1. G-phase Zr6Ni7Al16: r2SCAN dNN(Ni–Al) 2.45 Å, dNN(Zr–Al) 2.85 Å